{"compound": "unsupported 6-cation-layer ZrO2 (-111) slab cleaved from the monoclinic P21/c phase", "system": "with 2 H2O taken up on each face, doped with 1 Ge for Zr per 44 Å² cell, dopants in the middle layers", "method": "one-shot HSE06 on r²SCAN+rVV10 orbitals and geometries", "remark": "not checked against measurements; sensitive to the arrangement of H; the k-mesh can miss a band edge", "ionisation energy (mean of both faces) [eV]": 7.29, "electron affinity (mean of both faces) [eV]": 2.09, "calculated band gap (counting any surface states) [eV]": 5.2}
{"compound": "wurtzite GaN", "space_group": "P63mc", "system": "Mn on Ga's site next to a vacancy of N, charge -1, spin 2, about C1 symmetry, nucleus: Mn with 3 N at 2.10 to 2.14 Å, part of the defect and with the most spin", "method": "r²SCAN on HSE06 geometries", "remark": "transition-metal guests' couplings missed their lab check; may be spin-contaminated; the orbital term is left out, and may be large", "isotropic ⁵⁵Mn hyperfine coupling a [MHz]": -69.0, "axial ⁵⁵Mn hyperfine coupling b (A∥ = a + 2b) [MHz]": 12.0}
{"compound": "MoF4(NiPr2) + F⁺ + 2e⁻ channel in the electron ionization of gas-phase MoF5(NiPr2)", "method": "B2GP-PLYP-D3(BJ)//ωB97X-D3(BJ)", "remark": "not checked against measurements", "thermochemical threshold energy at 0 K [eV]": 20.83}
{"compound": "wurtzite Al0.75Sc0.25N in which Ca replaces 2.08% of the cations and O replaces 2.08% of the anions", "system": "stress-free, one Al35Sc12CaN47O SQS, homogeneous ferroelectric reversal along the path through the layered-hexagonal nonpolar reference", "method": "r²SCAN+rVV10", "volume per cation site (at the transition state) [Å³]": 21.62, "c/a ratio (at the transition state)": 1.292, "calculated band gap (at the transition state) [eV]": 2.3}
{"compound": "N substituting for O, with F added, near the a-HfO2/a-In2O3 interface", "system": "in the amorphous In2O3, 2.3 Å away from interface 1", "method": "HSE06", "remark": "one site in one model; includes a wider rearrangement of the stack; its depth differs with its charge; not checked against measurements", "binding energy (positive if bound) relative to a free F atom (charge +5 before and after) [eV]": 3.74}
{"compound": "non-crystalline In-Zn oxide of metal composition In:Zn = 5:1", "system": "O atom (bonded to 2 In and 2 Zn; 2.27 Å from the defect) at an O vacancy holding two H (charge +2; as one H on metal and a hydroxyl; the missing O was bonded to 3 In; nearest metals In at 2.0 Å, In at 2.3 Å, In at 2.7 Å, Zn at 2.8 Å and In at 3.5 Å)", "method": "r2SCAN", "remark": "such values missed their lab check; a learned potential made the glass", "quadrupole coupling C_Q of ¹⁷O [MHz]": -1.25, "field-gradient asymmetry η": 0.67}
{"compound": "gaseous NbCl5(thf)⁺", "system": "doublet, cation of: pentachloro(tetrahydrofuran)niobium", "method": "ωB97X-D3(BJ)", "highest Hirshfeld spin population on one Cl atom": 0.50, "Hirshfeld spin population on the tetrahydrofuran ligand": 0.00}
{"compound": "Si0.5Ge0.5(100)-(2×1), with one H on each dimer atom", "system": "etch step (*Si)Ge(OH)3 + H2O(g) + H2O(g) → *SiH + Ge(OH)4(g) + H2O(g) (H2O breaking the last Ge-Si back bond, with a second H2O as the proton's relay; once the site has reacted with 2 H2O), at the Ge that starts bonded to O at 1.78, O at 1.79, O at 1.80 and Si at 2.39 Å, whose 2.39 Å bond breaks, 1.22 nm² cell", "method": "HSE06-D3(BJ)//r²SCAN+rVV10", "remark": "r2SCAN+rVV10 missed its lab check on barriers; a lower path may exist; one random arrangement of the alloy", "activation barrier (from the adsorbed state) [eV]": 1.96, "transition-state energy (relative to the separated reactants) [eV]": 0.92, "overall barrier (largest rise from any state to a later one, desorption included) [eV]": 1.96}
{"compound": "O-site F dopant in amorphous InGaZnO (In/Ga/Zn = 2/1/2)", "system": "O site, first coordination shell in the undefected structure: 2 Ga (1.78, 1.91 Å) + 1 In (2.15 Å)", "method": "r2SCAN", "remark": "a learned potential made the glass; not checked against measurements; one site in one model", "Fermi level, counted upwards from the conduction band minimum, at which the ion takes two electrons and parts into a neutral O vacancy and a distant ion (charge +1) [eV]": 0.84}
{"compound": "tungsten cluster (n = 6) on a bare RuAl(110) substrate", "system": "most stable three-dimensional or standing geometry", "method": "PBEsol", "shortest W-W distance within the cluster [Å]": 2.39, "shortest distance to a surface Ru atom [Å]": 2.42, "net Bader charge on the cluster [e]": 0.04, "net Hirshfeld spin moment on the cluster [μB]": 0.0, "adhesion energy against the free cluster frozen in this shape (positive if bound) [eV]": 19.28}
{"compound": "the reaction Ir(acac)2* + H* → Ir(acac)* + Hacac* on Ir(100)", "system": "Hacac: acetylacetone (enol), acac: acetylacetonate", "method": "harmonic transition-state theory on RPBE//rev-vdW-DF2", "remark": "the saddle is only one stage's, and another may be higher; the barrier may be far too high, as the path may not begin at the reactant's lowest pose; DFT didn't follow the whole path; the saddle is mainly another motion than the bond's breaking", "log10 of the forward rate constant in s⁻¹ (200 °C, per site at unit coverages)": -8.9, "log10 of the forward rate constant in s⁻¹ (300 °C, per site at unit coverages)": -5.1, "log10 of the forward rate constant in s⁻¹ (400 °C, per site at unit coverages)": -2.5, "log10 of the backward rate constant in s⁻¹ (300 °C, per site at unit coverages)": -4.5}
{"compound": "α-cristobalite SiO2(101) with 4.9 single silanols per nm²", "system": "etch step (*O)SiF(CH3)2 + HF(g) → *OH + SiF2(CH3)2(g) (HF breaking the last Si-O back bond), 1.63 nm² cell", "method": "rev-vdW-DF2//r²SCAN+rVV10", "remark": "not checked against measurements", "adsorption energy before reaction (negative if bound) [eV]": -0.63, "reaction energy (from the separated reactants to the separated products) [eV]": -0.05, "reaction energy (from the separated reactants to the adsorbed products, before desorption) [eV]": -0.49, "desorption energy of the gaseous product [eV]": 0.43}
{"compound": "amorphous In-Ga-Zn-O (In:Ga:Zn = 4:1:1)", "system": "In atom (bonded to 6 O at 2.10 to 2.48 Å), pristine, quenched model 5", "method": "HSE06 on r²SCAN geometries", "remark": "such values missed their lab check, which had only other elements; a learned potential made the glass; the sign means little, as η is near 1", "quadrupole coupling C_Q of ¹¹⁵In [MHz]": 187}
{"compound": "Sr-Ge co-doped wurtzite GaN with 4.17% Sr and 4.17% Ge on the cation sites", "system": "unstressed, disorder represented by a single Ga44Sr2Ge2N48 quasirandom cell", "method": "LDA", "remark": "not checked against measurements", "electromechanical coupling kt² [%]": 1.7}
{"compound": "6-atom Mg cluster on the Rh(111) surface", "system": "lowest-energy structure lying parallel to the surface", "method": "PBEsol", "shortest Mg-Mg distance within the cluster [Å]": 3.03, "shortest distance to a surface Rh atom [Å]": 2.48, "net Bader charge on the cluster [e]": 6.21, "net Hirshfeld spin moment on the cluster [μB]": 0.0, "adhesion energy against the free cluster frozen in this shape (positive if bound) [eV]": 13.74}
{"compound": "hydroxyl-covered (0001) face of alpha-Al2O3 with 15.3 bridged OH groups/nm²", "system": "band of the Al-O stretch of OH bonded to two Al (one mode per cell) at the reacting site after the step O-SiMe3* + AlMe3 → O-AlMe2* + SiMe4 (earlier: SiMe3(NMe2) binds at O-H and loses NMe2 as HNMe2), in-plane cell area of 1.4 nm²", "method": "rev-vdW-DF2", "remark": "the product may have lower forms", "mean length of the stretching bonds [Å]": 1.824}